Computed values

With HSE06 ΔSCF on r2SCAN+rVV10 geometries, we obtain for a surface Si atom (bonded to Br and 3 Si; 2.1 Å below the surface's top heavy atom; one of 8 alike) of Si(100)-(2×1), with one Br on each dimer atom (remark: its lab check passed, but had no case like this) a core-level Si 2p3/2 binding energy (from the vacuum level, calibrated to one measured line) of 105.58 eV and a core-level Si 2p3/2 binding-energy shift (relative to the substrate's own line) of 0.77 eV.